DFT results

Crystal & Symmetry & System & Theory & Remark & Calculated band gap [eV] \\
\hline
MgZrRu4 & F-43m & +3% biaxial strain in the (001) plane & OFR2 & - & 0.0 \\
trigonal RbCu3Se2 & P-3m1 & - & evGW@r2SCAN & - & 2.2 \\
rhombohedral ScIn2AlN4 & R-3m & +2.4% biaxial strain in the (0001) plane & vdW-DF-cx & - & 1.3 \\
hexagonal BaCdOSe & P63mc & on the lattice of BaCdOS & DFT-HSE06 & - & 2.8 \\
tetragonal Al2CS & P-4m2 & at 1.5 GPa & M11 & - & 5.8 \\
orthorhombic BeZnSeTe & Pmm2 & +2.4% uniaxial strain along [001] & DFT-HSE06 & doubtful: the step to a band edge, which was taken from another method's bands, may not hold here & 2.3 \\
monoclinic ordered Si0.5Ge0.5O2 & Cc & - & DFT-PBEsol & - & 4.6 \\
monoclinic La4Pt4MgCd & C2/m & - & DFT-HSE06 & - & 0.0 \\
Al7As2Sb5 & R3m & +2% uniaxial strain along [11-20], other dimensions held & DFT-r2SCAN & - & 0.6 \\
BaSr2Pb3S6 & C2/m & - & r2SCAN0 & - & 3.4 \\
orthorhombic RbO2Cl & Cmcm & on the lattice of CsO2Cl & DFT-HSE06 & - & 4.3 \\
NbS & P-6m2 & +1% biaxial strain in the (10-10) plane & rev-vdW-DF2 & - & 0.0 \\